tetragonal ordered W₀.₈Mo₀.₂ [I4/m], wavelength: 633, thickness: 10 by r²SCAN => least plasma energy over polarisations 7.34 eV, reflectance at 633 nm 55 %, plasmonic quality −ε1/ε2 at 633 nm 0.00, lightness L* 80, redness a* -2, yellowness b* 3